Computed values

HSE06 run on SrMg2YAu4 in R-3m, neutral gold-on-magnesium antisite defect (AuMg), 32-atom cell, from the pure elements (remark: doubtful: it includes the strain energy of another functional's geometry) finished: defect formation energy = 0.27 eV
LDA run on 3R-MoS2 in R3m, Ge substituting for Mo, 1 in 16 finished: largest single-site spin moment (m_max) = 0.000 μB